Calculations on Ta6AsP5 (space group #189) with PBEsol yield a density of states within about 0.4 eV of the Fermi level of 0.337 states/eV per atom and an energy of mixing from TaAs and TaP in the P63/mmc structure of 3.820 meV/atom.
Calculations on the (11-20) surface of MgCdZnO3 (space group P3m1) (8.4 Å film) with PBE yield a mean distance to the nearest neighbour of 1.981 Å, a distance between the film's outermost nuclei of 7.276 Å and a shortest distance between two atoms of 1.863 Å.
Calculations on V_Cr[0] in copper chromium diselenide (space group #160) (28-atom cell, from the pure elements) with LDA yield a defect formation energy of 0.7 eV.
With r2SCAN, we obtain for a free-standing 2D crystal of ZrSSe (space group #164) (4 layers) an ionization potential of 6.2 eV.